CsIn₃O₅ (Pnma) by DFT-r2SCAN → average Bader charge of Cs 0.85 e, average Bader charge of In 1.90 e, average Bader charge of O -1.31 e
Bi₂TiO₅ (Pnma) by r2SCAN shifted to the HSE06 gap with spin–orbit coupling → absorption threshold for vertical transitions at α = 1 μm⁻¹ 3.72 eV, calculated energy difference ΔE (absorption onset minus band gap) 0.27 eV, absorption threshold for vertical transitions at α = 10 μm⁻¹ 3.95 eV, α_dir(589 nm) 0.00 per μm, ideal solar conversion efficiency of a 0.5 micron thick PV cell without phonon-assisted absorption 0.4 %
K₂SrBr₄ (Pbam) by r2SCAN+rVV10 → calculated minimum direct band gap 4.93 eV
VAt₂ (P-3m1) by r2SCAN+rVV10 shifted to the HSE06 gap → n(0) 2.27, optical permittivity ε_opt 5.14, refractive index n (λ = 589 nm) 2.36, long-wavelength birefringence 0.086, birefringence Δn at 589 nm 0.105, Abbe number 18